Calculated properties

1. hydroxyl-covered wurtzite-type ZnO(0001) bearing 5.6 bridge-bonded OH groups per square nanometer, surface O atom (bonded to H and Zn, and to Ga of the adsorbate; 0.5 Å above the adsorbate-free surface's top heavy atom) beside the adsorbed product of the step O-GaEt2* + H2O → O-GaEt(OH)* + C2H6 (earlier: GaEt3 binds at O-H and loses Et as C2H6), coverage 0.92 per nm²: r2SCAN ΔSCF on r2SCAN+rVV10 geometries (remark: its lab check passed, but had no case like this; the slab has an unscreened polarization field; the product may have lower forms) final-state (screening) contribution to the O 1s binding energy shift from the substrate line 1.14 eV